Simulation summary

1. amorphous InGaZnO4 (cooled at 3 K/ps), O atom (bonded to 1 In, 1 Ga and 1 Zn; 2.80 Å from the defect) at an O vacancy holding two H (charge 0; as two H on metals; the missing O was bonded to 1 In, 1 Ga and 2 Zn; nearest metals Ga at 1.9 Å, Zn at 2.2 Å, In at 2.4 Å, Zn at 2.5 Å and Ga at 3.5 Å): LAK on r2SCAN geometries (remark: such values missed their lab check; a learned potential made the glass) nuclear quadrupole coupling constant C_Q of ¹⁷O 4.81 MHz